Formula, Symmetry, Method, Remark, net magnetization [μB/atom]
RuFeCo₂S₅, "I4̄, tetragonal", r2SCAN+rVV10, -, 0.1
Mg₂BiSe₃F, "P4/mmm, tetragonal", r2SCAN+rVV10, -, 0.0
Sb₂Se₃, "C2/m, monoclinic", r2SCAN+rVV10, -, 0.0
HfFeTe₂, "P3m1, trigonal", DFT-r2SCAN, the magnetic order is undecided, 0.0
Be₄Ba₄Si₁₉, "I4̄3m, cubic", DFT-r2SCAN, -, 0.0
HfMnCu₂S₄, "P2₁/m, monoclinic", r2SCAN+rVV10, -, 0.0
Y4CoSi2, P21, DFT-r2SCAN, -, 0.0
BaCs₁₂I₁₄, "R3̄, rhombohedral", DFT-r2SCAN, -, 0.0
AlN, "Fm3̄m, cubic", DFT-PBEsol, -, 0.0
Ca2MnRuO6, P21/c, DFT-r2SCAN, -, 0.1
Ni2Pd6Ag, I4/mmm, DFT-r2SCAN, -, 0.4
HgTeS3, P-1, DFT-r2SCAN, -, 0.0
AgCu₅P₂, "P31m, trigonal", r2SCAN+rVV10, -, 0.0
YSbSe₄, "Pmn2₁, orthorhombic", r2SCAN+rVV10, -, 0.0
Mg₈Bi₂Te₅, "I4̄m2, tetragonal", r2SCAN+rVV10, -, 0.0
NiCo₃Y₆, "Pmn2₁, orthorhombic", DFT-r2SCAN, -, 0.0
CrFeO₃, "R3c, rhombohedral", r2SCAN+U, -, 0.0
Pb₃Y₅, "P6₃/mcm, hexagonal", r2SCAN+rVV10, the magnetic order is undecided, 0.0
MoSn₃O₆, "Pc, monoclinic", r2SCAN+rVV10, -, 0.0
HfNiY₃N₅, "P2₁/c, monoclinic", DFT-r2SCAN, -, 0.0
Ni₃Ca₆LiO₁₂, "R3̄, rhombohedral", DFT-r2SCAN, -, 0.0
MoTiZn₂N₄, "R3m, rhombohedral", DFT-r2SCAN, -, 0.0
Rh₃Mn₃Si₂B, "P6̄2m, hexagonal", DFT-r2SCAN, -, 1.4
Y2CoTi2N5, C2/m, DFT-r2SCAN, the magnetic order is undecided, 0.2
VSbO3, Pnma, r2SCAN+U, -, 0.4
CrOs2Rh2, R-3m, DFT-r2SCAN, -, 0.0
Ru₇Ta, "P6̄m2, hexagonal", DFT-r2SCAN, -, 0.0
IrAsP, "P2₁/c, monoclinic", DFT-r2SCAN, -, 0.0
MnReC, "P6₃mc, hexagonal", DFT-r2SCAN, -, 0.0
CuTa₂B₂, "Immm, orthorhombic", DFT-r2SCAN, -, 0.0
NaCl-type ScO, -, DFT-r2SCAN, -, 0.0
Sr₃O₅H₄, "P3̄m1, trigonal", r2SCAN+rVV10, -, 0.0